r2SCAN+rVV10 run on GaMe3 adsorbed on amorphous Si3N4 with 4.3 F and 4.3 NH per nm², non-dissociative adsorption, θ = 0.86 nm⁻² (remark: not checked against measurements; one small patch, and a learned potential made the glass; the surface is metastable, as it has a lower form) finished: adsorption energy E_ads (negative = exothermic) = -0.78 eV
DD-PBE0 on HSE06 geometries run on ZnGaInO4 (space group P2/m), tungsten–vacancy defect pair (W_In–Vac_Ga), Ga and Zn ordered in rows, charge -1, spin 1/2, on the In site with 6 O at a mean 2.19 Å, about C1 symmetry, nucleus: Ga with 5 O at 1.85 to 2.15 Å, 3.67 Å from the atom with the most spin (remark: sensitive to the k-mesh) finished: ⁶⁹Ga quadrupolar coupling constant CQ = 18.2 MHz, spin-up minus spin-down electron count in the atom's Voronoi cell = 0.002 electrons
LAK on r2SCAN geometries run on amorphous indium gallium zinc oxide with an atomic ratio of In:Ga:Zn = 4:1:1, In atom (bonded to 6 O; 3.97 Å from the defect) at interstitial H (charge +1; as a hydroxyl; nearest metals Zn at 2.5 Å, In at 2.6 Å, In at 2.6 Å, In at 3.3 Å and Zn at 3.4 Å) (remark: such values missed their lab check, which had only other elements; a learned potential made the glass; the sign means little, as η is near 1) finished: QCC C_Q for In-115 = 236 MHz
HSE06 on r2SCAN geometries run on amorphous In-Ga oxide (In:Ga = 1:5), Ga atom (with a share of the trapped electrons; neighbours O at 1.82, 1.88 and 1.94 Å; nearest metal Ga at 2.48 Å; 1.45 Å from the defect) at an O vacancy (charge 0; the missing O was bonded to 3 Ga; nearest metals Ga at 1.5 Å, Ga at 1.5 Å, Ga at 3.4 Å, Ga at 3.7 Å and Ga at 3.7 Å) (remark: such values missed their lab check; a learned potential made the glass; includes a lasting rearrangement of the glass) finished: C_Q (e²qQ/h) of ⁷¹Ga = 24.4 MHz, asymmetry parameter η of the electric field gradient tensor = 0.23
HSE06 on r2SCAN geometries run on amorphous indium gallium zinc oxide with an atomic ratio of In:Ga:Zn = 3:2:1, O atom (bonded to 2 In, 1 Ga and 1 Zn; 2.87 Å from the defect) at an O vacancy holding one H (charge +1; as H on metal; the missing O was bonded to 2 In, 1 Ga and 1 Zn; nearest metals In at 2.0 Å, In at 2.1 Å, Ga at 2.7 Å, Zn at 2.9 Å and Zn at 3.0 Å) (remark: such values missed their lab check; a learned potential made the glass) finished: nuclear quadrupole coupling constant C_Q of ¹⁷O = -2.39 MHz
DFT (r2SCAN) run on 4H-SiC, boron–gallium defect pair (B_Si–Ga_Si), 4H polytype, charge -1, C1 symmetry, atom: the defect's B, with 4 C as neighbours finished: largest eigenvalue of the on-site force-constant matrix (all other atoms held fixed) = 17.0 eV/Å², on-site force constant along the intermediate principal axis (all other atoms fixed) = 14.9 eV/Å², minimum principal value of the onsite force-constant tensor Φii (all other atoms clamped) = 9.10 eV/Å²
G0W0@ωB97X-D3(BJ)//ωB97X-D3(BJ) run on gaseous Zn(OH)(iPr-amd), name: (N,N'-diisopropylacetamidinato)(hydroxo)zinc (remark: not checked against measurements) finished: electron binding energy of occupied level 20, numbered downward from the highest with degenerate levels taken together = 16.4 eV, electron binding energy of occupied level 21, numbered downward from the highest with degenerate levels taken together = 16.9 eV, electron binding energy of occupied level 22, numbered downward from the highest with degenerate levels taken together = 17.0 eV, electron binding energy of occupied level 23, numbered downward from the highest with degenerate levels taken together = 17.6 eV, electron binding energy of occupied level 24, numbered downward from the highest with degenerate levels taken together = 18.9 eV, electron binding energy of occupied level 25, numbered downward from the highest with degenerate levels taken together = 20.3 eV
hybrid DFT (HSE06) run on monoclinic ZrO2, chlorine–niobium defect pair (Cl_O–Nb_Zr), charge -1, spin 1/2, on the O site with 3 Zr at a mean 2.09 Å, about C1 symmetry, nucleus: Zr with 7 O at 2.06 to 2.30 Å, 3.4 Å from the atom with the most spin (remark: hardly checked against measurements for such a metal; the isotropic part is numerically unsure by about 3 MHz; the isotropic part lacks core polarization) finished: isotropic hyperfine parameter a for zirconium-91 = -5.65 MHz
LAK on r2SCAN geometries run on amorphous indium gallium zinc oxide with an atomic ratio of In:Ga:Zn = 2:1:2, O atom (bonded to 2 In and 1 Ga; to 1 In, 1 Ga and 1 Zn without the defect; 1.88 Å from the defect) at an O vacancy (charge +2; the missing O was bonded to 2 In and 1 Ga; nearest metals Ga at 2.0 Å, In at 2.2 Å, In at 2.5 Å, Ga at 3.3 Å and Zn at 3.6 Å) (remark: such values missed their lab check; a learned potential made the glass; includes a lasting rearrangement of the glass) finished: nuclear quadrupole coupling constant C_Q of ¹⁷O = 5.04 MHz
r2SCAN+rVV10 with HSE06 band edges run on As2Se3 (space group C2/m), interstitial platinum atom (Pt_i), growth conditions chosen to minimise the dopant's formation energy, Pt chemical potential -1.27 eV referenced to the element (remark: a lower state may be missing; not checked against measurements) finished: charge-state +4 formation energy (EF at the VB maximum) = 1.05 eV, charge-state +3 formation energy (EF at the VB maximum) = 1.12 eV, charge-state +2 formation energy (EF at the VB maximum) = 1.06 eV, charge-state +1 formation energy (EF at the VB maximum) = 1.76 eV, charge-state 0 formation energy (EF at the VB maximum) = 1.85 eV, charge-state -1 formation energy (EF at the VB maximum) = 2.71 eV
DD-PBE0 on HSE06 geometries run on beta-Ga2O3 (space group C2/m), Ca on Ga's site next to Hf on Ga's site, charge +1, spin 1/2, on the Ga site with 6 O at a mean 2.00 Å and the Ga site with 6 O at a mean 2.00 Å, about C1 symmetry, nucleus: Hf with 6 O at 1.96 to 2.16 Å, part of the defect, 5.16 Å from the atom with the most spin finished: spin-up minus spin-down electron count in the atom's Voronoi cell = 0.000 electrons
rev-vdW-DF2 run on O adsorbed on Pt(111), O coverage 10.6 atoms/nm² (5 per cell), most weakly bound adatom at its most stable site, the rest staying adsorbed (remark: the layer reconstructs the surface, and other reconstructions may be lower) finished: maximum host displacement Δr_max due to all O atoms in the cell = 1.64 Å, O-induced host strain energy (supercell total for all O atoms) = 4.54 eV
HSE06 ΔSCF run on HfO2/SiO2 gate stack on Si(001), added O atom (bonded to 2 Si at 1.61 to 1.65 Å with an angle of 137°; 0.8 Å into the Si from the Si/SiO2 interface at the channel's upper face) at interstitial O (charge 0; 0.8 Å into the Si from the Si/SiO2 interface at the channel's upper face) in a stack (remark: atoms' shifts narrowly missed their lab check; one small model of the interface; includes this model's interface dipole) finished: O 1s XPS peak shift on the binding-energy scale, measured from the mean position inside the defect-free amorphous SiO2 covering the top of the channel = -1.11 eV
rev-vdW-DF2 run on reaction Sc(acac)3* + H* → Sc(acac)2* + Hacac* on Al/Sc-terminated Al3Sc(111) precovered with 6.9 H per nm², 2.03 nm² cell, Hacac: acetylacetone (enol), acac: acetylacetonate (remark: this method missed its lab check on clean surfaces' barriers; the saddle has no imaginary mode on a rigid slab; the layer rearranges into a higher form than its reference, and a lower one may exist; the search may have missed a lower arrangement of the layer; the barrier may be too low, as DFT didn't follow the whole path; DFT didn't follow the whole path) finished: activation energy relative to the separately adsorbed reactants = 2.16 eV
PBE0-D3(BJ)/SMD//B3LYP-D4 run on aqueous cleavage of the Si-Si bond of Si(OH)3-SiH2PH2 (a cluster model of phosphorus-doped silicon) by water, model with 3 extra explicit waters, reacting associatively in pure water (remark: this method missed its lab check) finished: largest free energy barrier at 25 °C measured from the reactants or any preceding minimum = 91.8 kJ/mol, log10 of the Eyring rate constant per bond (s⁻¹) in pure water at 25 °C = -3.3
DFT (r2SCAN) run on ZrBaO3 (space group Pm-3m), cubic perovskite structure, stretched along [111] with the remaining stresses relaxed to zero (remark: past the first instability in r2SCAN) finished: d_min(Ba–O) at peak stress (neighbor pairs of the unstrained lattice) = 2.76 Å, d_max(Ba–O) at peak stress over pairs that are neighbors at zero strain = 4.03 Å, d_min(Zr–O) at peak stress (neighbor pairs of the unstrained lattice) = 2.44 Å, d_max(Zr–O) at peak stress over pairs that are neighbors at zero strain = 2.44 Å
PBEsol ΔSCF on r2SCAN+rVV10 geometries run on bare, unpassivated (10-10) GaN, N atom (in C4H13N2Si; bonded to 2 C and Si) of reacted SiH(NMe2)3 (split into C4H13N2Si (on Ga and N) and C2H6N (on Ga)), surface coverage 1.01 nm⁻² (remark: not checked against measurements; other products may be lower) finished: N 1s core-electron binding energy shift (ΔCEBE) from N attached to 2 C and one Si in gaseous (Me2N)3SiH = -0.09 eV
PBEsol in Quantum ESPRESSO on r2SCAN+rVV10 geometries run on zero-bias junction of w-Al0.67Sc0.33N(0001) with N-terminated TiN(111) on both sides, 8 cation layers, ordered alloy whose minority cations form zigzag chains, rocksalt TiN pseudomorphic to the film, single ferroelectric domain, abrupt junctions (remark: not checked against measurements; the electrode is strained by up to 5.6%) finished: normal component of the electric field within the film (negative if directed against the polarisation) = 0.1 MV/cm
r2SCAN+rVV10 run on Ru/o-Hf0.5Zr0.5O2/Ru stack in short circuit ((111)-oriented Pca2_1 film, (0001)-oriented metal), 6 cation planes, ordered alloy, hcp Ru strained to fit the film, single-domain abrupt model, P vs cubic fluorite, top-interface electrode layer of Pt instead of Ru, P↑ toward the top (remark: not checked against measurements) finished: zero-field Pz of the mid-film structure (cubic fluorite reference) = 35.2 μC cm⁻², mid-film electric displacement = 36.1 μC cm⁻², mid-film strain along the film normal, referenced to bulk with identical in-plane lattice constants = 0.0 %, average out-of-plane polar displacement of cations relative to anions in the bulk = 0.17 Å
optB86b-vdW run on a 5-layer stack of H-MoTe2 in AbA CaC AbA CaC AbA stacking, sites lettered from the bottom, anions in capitals (remark: not checked against measurements; sensitive to the choice of valence shells) finished: per-interface interlayer cohesive energy = 24.92 meV/Å^2
G0W0@ωB97X-D3(BJ)//ωB97X-D3(BJ) run on gaseous MgCp(NHMe), name: (cyclopentadienyl)(methylamido)magnesium (remark: not checked against measurements) finished: electron binding energy of occupied level 8, numbered downward from the highest with degenerate levels taken together = 17.6 eV, electron binding energy of occupied level 9, numbered downward from the highest with degenerate levels taken together = 18.1 eV, electron binding energy of occupied level 10, numbered downward from the highest with degenerate levels taken together = 20.6 eV, electron binding energy of occupied level 11, numbered downward from the highest with degenerate levels taken together = 22.6 eV, electron binding energy of occupied level 12, numbered downward from the highest with degenerate levels taken together = 25.6 eV, electron binding energy of occupied level 13, numbered downward from the highest with degenerate levels taken together = 27.1 eV
r2SCAN+rVV10 run on rs-GaN with 4.17 cation% Sr and 4.17 cation% Zr, fully relaxed, single Ga44Sr2Zr2N48 SQS finished: Bader charge of Ga (average) = 1.72 e, Bader charge of Zr (average) = 2.41 e, Bader charge of Sr (average) = 1.42 e, Bader charge of N (average) = -1.74 e
PBEsol ΔSCF on r2SCAN+rVV10 geometries run on bare monoclinic HfO2(001), surface Hf atom (bonded to 5 O, and to Cl of the adsorbate; 0.9 Å below the adsorbate-free surface's top heavy atom) beside intact adsorbed TaCl5, coverage 0.95 per nm² (remark: its lab check passed, but had no case like this; the surface is metastable, as it has a lower form; at best metastable, as a reacted form is lower; less sure for a transition metal in a compound) finished: EB(Hf 4f7/2) − EB(substrate Hf 4f7/2) = -0.09 eV
DFT (r2SCAN) run on hexagonal La2O3, germanium–hydrogen defect pair (Ge_La–H_i), charge +2, C1 symmetry, local vibrational mode: the 2nd highest of 3 found about its light atoms, a bend or wag of H across its bond to O finished: mode kinetic energy fraction on the defect H = 0.96, vibration angle of the defect's H atom with respect to the c-axis = 46 deg